Formula  Case  Functional  Remark  Result
fully strained Si₀.₇₅Ge₀.₂₅(001)-(2×1) on the Si lattice, Cl-covered, in-plane strain −1.0%  reaction H2(g) + Cl* → H* + HCl(g) (exchange with a surface group; the two bonds swap partners) at a surface Si atom, lateral cell area of 2.36 nm²  ωB97M-V//r2SCAN+rVV10  not checked against measurements; one random arrangement of the alloy  activation energy from the adsorbed state 2.10 eV; transition-state energy relative to the separated reactants 2.06 eV; reverse reaction barrier relative to the adsorbed product state 1.51 eV
hydroxylated ZrO₂(-111) in the monoclinic phase, with 4.5 bridging OH/nm²  reaction BuPO3H2 → O2P(OH)Bu* + H* (by O-H scission; BuPO3H2 = butylphosphonic acid), slab cell with a surface area of 1.33 nm²  HSE06-D3(BJ)//r2SCAN+rVV10  r2SCAN+rVV10 missed its lab check on barriers; a lower path may exist  transition-state energy relative to the separated reactants -2.69 eV